Simulation summary

* AuAl2 (#225), migration of the B interstitial, host Au pushed off its site and replaced by B in the relaxed initial state: PBEsol on rescaled r2SCAN geometries (remark: not checked against measurements; the lowest interstitial has a host atom off its site, which may take a high barrier to reach; the barrier differs much at the rougher settings that chose the path) migration barrier for diffusion in three dimensions (without zero-point energy) 0.59 eV, migration barrier for diffusion in three dimensions (with zero-point energy from r2SCAN) 0.60 eV
* RhSi (#62), migration of the He interstitial, He kicks out Si and takes its lattice site en route: DFT-r2SCAN (remark: not checked against measurements) migration barrier for diffusion in three dimensions (without zero-point energy) 1.22 eV, migration barrier for diffusion in three dimensions (with zero-point energy) 1.16 eV
* TiSi (#62), migration of the I interstitial, host Si pushed off its site and replaced by I in the relaxed initial state: RPBE on rescaled r2SCAN geometries (remark: not checked against measurements; the lowest interstitial has a host atom off its site, which may take a high barrier to reach; in the undisturbed crystal it would dissolve less, bind to vacancies much more strongly and perhaps move faster; the small cell strains the interstitial, raising its energy; the small cell strains the saddle, raising its energy) migration barrier for diffusion in three dimensions (without zero-point energy) 2.33 eV, migration barrier for diffusion in three dimensions (with zero-point energy from r2SCAN) 2.32 eV
* Co (P63/mmc), C migration by the interstitial mechanism, ferromagnetic: r2SCAN on rescaled RPBE geometries (remark: the same calculation in RPBE missed its lab check on diffusivities; this functional tends to overestimate metals' moments) migration barrier for diffusion in three dimensions (without zero-point energy) 1.84 eV, migration barrier for diffusion in three dimensions (with zero-point energy from RPBE) 1.81 eV